First-principles data

CdSbAs (space group No. 33) (temperature: 300) was studied in DFT-PBEsol, where its κL in the highest-conductivity direction (BTE, PBEsol, 300 K) equals 2.93 W/(m·K), its κl,avg (300 K, isotopically pure, BTE, PBEsol) equals 2.77 W/(m·K), its four-phonon scattering fraction for heat-carrying phonons at 300 K (BTE, PBEsol) equals 13.8 %, its MFP above which phonons contribute half of κL at 300 K from the Boltzmann transport equation with PBEsol equals 124.3 nm, its a-axis lattice thermal conductivity at 300 K (BTE, PBEsol) equals 2.75 W/(m·K) and its b-axis lattice thermal conductivity κ_lat at 300 K (PBEsol, phonon BTE) equals 2.60 W/(m·K).
Al2WO6 (space group No. 162) (temperature: 300, grain: 20) was studied in DFT-PBEsol, where its κL in the highest-conductivity direction (BTE, PBEsol, 300 K) equals 25.43 W/(m·K), its κl,avg (300 K, isotopically pure, BTE, PBEsol) equals 23.04 W/(m·K), its four-phonon scattering fraction for heat-carrying phonons at 300 K (BTE, PBEsol) equals 2.4 %, its MFP above which phonons contribute half of κL at 300 K from the Boltzmann transport equation with PBEsol equals 65.0 nm, its a-axis lattice thermal conductivity at 300 K (BTE, PBEsol) equals 21.49 W/(m·K) and its b-axis lattice thermal conductivity κ_lat at 300 K (PBEsol, phonon BTE) equals 21.49 W/(m·K).
Au3InO6 (space group No. 12) (temperature: 300) was studied in DFT-PBEsol, where its κL in the highest-conductivity direction (BTE, PBEsol, 300 K) equals 9.33 W/(m·K), its κl,avg (300 K, isotopically pure, BTE, PBEsol) equals 6.83 W/(m·K), its four-phonon scattering fraction for heat-carrying phonons at 300 K (BTE, PBEsol) equals 13.4 %, its MFP above which phonons contribute half of κL at 300 K from the Boltzmann transport equation with PBEsol equals 35.1 nm, its a-axis lattice thermal conductivity at 300 K (BTE, PBEsol) equals 6.90 W/(m·K) and its b-axis lattice thermal conductivity κ_lat at 300 K (PBEsol, phonon BTE) equals 9.28 W/(m·K).
Cu3TaTe4 (space group No. 215) (temperature: 300) was studied in DFT-PBEsol, where its κL in the highest-conductivity direction (BTE, PBEsol, 300 K) equals 4.82 W/(m·K), its κl,avg (300 K, isotopically pure, BTE, PBEsol) equals 4.88 W/(m·K), its four-phonon scattering fraction for heat-carrying phonons at 300 K (BTE, PBEsol) equals 9.1 %, its MFP above which phonons contribute half of κL at 300 K from the Boltzmann transport equation with PBEsol equals 82.9 nm, its a-axis lattice thermal conductivity at 300 K (BTE, PBEsol) equals 4.82 W/(m·K) and its b-axis lattice thermal conductivity κ_lat at 300 K (PBEsol, phonon BTE) equals 4.82 W/(m·K).
Within DFT-PBEsol, HgCd3Se4 (space group No. 215) (temperature: 300) (remark: without scattering by electrons) is found to have a κL in the highest-conductivity direction (BTE, PBEsol, 300 K) of 2.05 W/(m·K), a κl,avg (300 K, isotopically pure, BTE, PBEsol) of 2.06 W/(m·K), an a-axis lattice thermal conductivity at 300 K (BTE, PBEsol) of 2.05 W/(m·K), a b-axis lattice thermal conductivity κ_lat at 300 K (PBEsol, phonon BTE) of 2.05 W/(m·K) and a c-axis lattice thermal conductivity at 300 K (BTE, PBEsol) of 2.05 W/(m·K).
chalcopyrite AgAlTe2 (temperature: 300) was studied in DFT-PBEsol, where its κL in the highest-conductivity direction (BTE, PBEsol, 300 K) equals 2.18 W/(m·K), its κl,avg (300 K, isotopically pure, BTE, PBEsol) equals 2.14 W/(m·K), its four-phonon scattering fraction for heat-carrying phonons at 300 K (BTE, PBEsol) equals 26.2 %, its MFP above which phonons contribute half of κL at 300 K from the Boltzmann transport equation with PBEsol equals 69.8 nm, its a-axis lattice thermal conductivity at 300 K (BTE, PBEsol) equals 2.18 W/(m·K) and its b-axis lattice thermal conductivity κ_lat at 300 K (PBEsol, phonon BTE) equals 2.18 W/(m·K).
Within DFT-PBEsol, LaCd2ZnP3 (space group No. 63) (temperature: 300) is found to have a κL in the highest-conductivity direction (BTE, PBEsol, 300 K) of 6.51 W/(m·K), a κl,avg (300 K, isotopically pure, BTE, PBEsol) of 4.76 W/(m·K), a four-phonon scattering fraction for heat-carrying phonons at 300 K (BTE, PBEsol) of 11.4 %, a MFP above which phonons contribute half of κL at 300 K from the Boltzmann transport equation with PBEsol of 26.8 nm, an a-axis lattice thermal conductivity at 300 K (BTE, PBEsol) of 6.51 W/(m·K) and a b-axis lattice thermal conductivity κ_lat at 300 K (PBEsol, phonon BTE) of 5.97 W/(m·K).
Within DFT-PBEsol, CuBe18BSe20 (space group No. 111) (temperature: 300) is found to have a κL in the highest-conductivity direction (BTE, PBEsol, 300 K) of 45.47 W/(m·K), a κl,avg (300 K, isotopically pure, BTE, PBEsol) of 52.54 W/(m·K), a four-phonon scattering fraction for heat-carrying phonons at 300 K (BTE, PBEsol) of 6.0 %, a MFP above which phonons contribute half of κL at 300 K from the Boltzmann transport equation with PBEsol of 204.8 nm, an a-axis lattice thermal conductivity at 300 K (BTE, PBEsol) of 45.47 W/(m·K) and a b-axis lattice thermal conductivity κ_lat at 300 K (PBEsol, phonon BTE) of 45.47 W/(m·K).
Within DFT-PBEsol, Ba4Al6O13 (space group No. 217) (temperature: 300) is found to have a κL in the highest-conductivity direction (BTE, PBEsol, 300 K) of 1.32 W/(m·K), a κl,avg (300 K, isotopically pure, BTE, PBEsol) of 1.33 W/(m·K), a four-phonon scattering fraction for heat-carrying phonons at 300 K (BTE, PBEsol) of 20.3 %, a MFP above which phonons contribute half of κL at 300 K from the Boltzmann transport equation with PBEsol of 1.5 nm, an a-axis lattice thermal conductivity at 300 K (BTE, PBEsol) of 1.32 W/(m·K) and a b-axis lattice thermal conductivity κ_lat at 300 K (PBEsol, phonon BTE) of 1.32 W/(m·K).
Within DFT-PBEsol, HgP2 (space group No. 33) (temperature: 300) is found to have a κL in the highest-conductivity direction (BTE, PBEsol, 300 K) of 3.53 W/(m·K), a κl,avg (300 K, isotopically pure, BTE, PBEsol) of 3.00 W/(m·K), a four-phonon scattering fraction for heat-carrying phonons at 300 K (BTE, PBEsol) of 15.1 %, a MFP above which phonons contribute half of κL at 300 K from the Boltzmann transport equation with PBEsol of 167.2 nm, an a-axis lattice thermal conductivity at 300 K (BTE, PBEsol) of 3.21 W/(m·K) and a b-axis lattice thermal conductivity κ_lat at 300 K (PBEsol, phonon BTE) of 2.21 W/(m·K).
Within DFT-PBEsol, Au3TaTe4 (space group No. 215) (temperature: 300) is found to have a κL in the highest-conductivity direction (BTE, PBEsol, 300 K) of 2.23 W/(m·K), a κl,avg (300 K, isotopically pure, BTE, PBEsol) of 2.24 W/(m·K), a four-phonon scattering fraction for heat-carrying phonons at 300 K (BTE, PBEsol) of 21.8 %, a MFP above which phonons contribute half of κL at 300 K from the Boltzmann transport equation with PBEsol of 84.6 nm, an a-axis lattice thermal conductivity at 300 K (BTE, PBEsol) of 2.23 W/(m·K) and a b-axis lattice thermal conductivity κ_lat at 300 K (PBEsol, phonon BTE) of 2.23 W/(m·K).
PbTeO3 (space group No. 76) (temperature: 300) was studied in DFT-PBEsol, where its κL in the highest-conductivity direction (BTE, PBEsol, 300 K) equals 0.87 W/(m·K), its κl,avg (300 K, isotopically pure, BTE, PBEsol) equals 0.83 W/(m·K), its four-phonon scattering fraction for heat-carrying phonons at 300 K (BTE, PBEsol) equals 14.6 %, its MFP above which phonons contribute half of κL at 300 K from the Boltzmann transport equation with PBEsol equals 11.9 nm, its a-axis lattice thermal conductivity at 300 K (BTE, PBEsol) equals 0.81 W/(m·K) and its b-axis lattice thermal conductivity κ_lat at 300 K (PBEsol, phonon BTE) equals 0.81 W/(m·K).